Calculated properties

Crystal & Symmetry & Case & Method & Surface energy γ [J/m2] \\
\hline
IrNi5 & Amm2 & (010) surface, 6.4 Å film & DFT-PBEsol & 2.70 \\